Simulation summary

hexagonal HgScAu2Si2 in No. 187 ((0001)-plane biaxial strain: +1.5%) was studied in hybrid DFT (HSE06), where its density of states within about 0.2 eV of the Fermi level equals 0.264 states/eV per atom and its mean in-plane stress, positive in tension equals 2.751 GPa.
Within hybrid DFT (HSE06), tetragonal Mo2Co2PtNi in No. 123 (at the lattice parameters of Fe2Co2PtNi) is found to have a density of states within about 0.2 eV of the Fermi level of 0.641 states/eV per atom.
hexagonal BaCdGe in No. 194 was studied in hybrid DFT (HSE06), where its density of states within about 0.2 eV of the Fermi level equals 0.091 states/eV per atom.
Within LDA (VWN), Ta8Au in I4/mmm is found to have a density of states within about 0.2 eV of the Fermi level of 0.809 states/eV per atom.
Within DFT (r2SCAN), orthorhombic ZrMoN in No. 31 (at the lattice parameters of TiMoN) is found to have a density of states within about 0.2 eV of the Fermi level of 0.454 states/eV per atom, a Drude plasma energy (mean over directions) of 5.029 eV and a resistivity times mean free path, ρλ (mean over directions) of 10.53 10⁻¹⁶ Ω m².
tetragonal Ti3ReNi2 in No. 123 was studied in DFT (PBEsol), where its density of states within about 0.2 eV of the Fermi level equals 1.052 states/eV per atom.
Within DFT (r2SCAN), tetragonal LaRuIrGa2 in No. 119 is found to have a density of states within about 0.2 eV of the Fermi level of 0.356 states/eV per atom, a Drude plasma energy (mean over directions) of 2.329 eV, a Drude plasma energy (in the basal plane) of 2.426 eV, a Drude plasma energy (along c) of 2.121 eV, a resistivity times mean free path, ρλ (mean over directions) of 33.26 10⁻¹⁶ Ω m² and a resistivity times mean free path, ρλ (in the basal plane) of 33.52 10⁻¹⁶ Ω m².
orthorhombic Ag2Al in No. 63 was studied in DFT (r2SCAN), where its density of states within about 0.2 eV of the Fermi level equals 0.268 states/eV per atom, its Drude plasma energy (mean over directions) equals 7.550 eV and its resistivity times mean free path, ρλ (mean over directions) equals 10.32 10⁻¹⁶ Ω m².
Within MS-PBEl, IrPt4 in I4/m (-2% uniaxial strain along [110]) is found to have a density of states within about 0.2 eV of the Fermi level of 1.436 states/eV per atom, an energy relative to the unstrained cell of 5.483 meV/atom and a uniaxial stress, positive in tension of -6.019 GPa.
Experimentally, TiAl3 (tI8, I4/mmm) has a shear modulus of 93 GPa (polycrystal, average of single-crystal constants). Experimentally, TiAl3 (I4/mmm) has a Young's modulus of 215 GPa. Within DFT (r2SCAN), L12 TiAl3 in No. 221 is found to have a density of states within about 0.2 eV of the Fermi level of 0.557 states/eV per atom, a mean Fermi velocity of 5.288 10⁵ m/s, a shear modulus (Hill average) of 79.08 GPa, a Young's modulus (Hill average) of 193.5 GPa, an elastic constant C11 of 206.6 GPa and an elastic constant C12 of 71.64 GPa.
Sr2Au in Fm-3m was studied in OFR2, where its density of states within about 0.2 eV of the Fermi level equals 1.073 states/eV per atom and its mean Fermi velocity equals 3.524 10⁵ m/s.
orthorhombic Sc3NbN4 in No. 65 was studied in vdW-DF3-opt1, where its density of states within about 0.2 eV of the Fermi level equals 0.245 states/eV per atom.
BaAu2Al3 in P6/mmm was studied in BLYP, where its density of states within about 0.2 eV of the Fermi level equals 0.419 states/eV per atom.
VReS3Te in P3m1 was studied in DFT (LDA), where its density of states within about 0.2 eV of the Fermi level equals 0.783 states/eV per atom.
monoclinic Cu2Ag5 in No. 12 was studied in DFT (PBEsol), where its density of states within about 0.2 eV of the Fermi level equals 0.279 states/eV per atom, its shear modulus (Hill average) equals 32.77 GPa, its Young's modulus (Hill average) equals 90.64 GPa, its Poisson's ratio (Hill average) equals 0.383, its longitudinal speed of sound in a polycrystal equals 4.078 km/s and its transverse speed of sound in a polycrystal equals 1.776 km/s.
Within optB88-vdW, cubic NbTi2 in No. 227 is found to have a density of states within about 0.2 eV of the Fermi level of 1.873 states/eV per atom, a spin polarisation near the Fermi level of 5.89 % and a largest spin moment on one atom of 0.658 μB.